DFT results

[r²SCAN+rVV10] Cs₂LiGaAs₂ in No. 72: Bader volume averaged over Cs sites = 37.5 Å^3, Bader volume averaged over Li sites = 4.1 Å^3, Bader volume averaged over Ga sites = 16.2 Å^3, Bader volume averaged over As sites = 38.2 Å^3
[r²SCAN] BaInGa in No. 129: Bader volume averaged over Ba sites = 32.3 Å^3, Bader volume averaged over In sites = 26.8 Å^3, Bader volume averaged over Ga sites = 33.2 Å^3